monoclinic Cu3 O6 Y2 (space group C2/m)
functional: DFT (r2SCAN)
volume: 12.3 Å³ per atom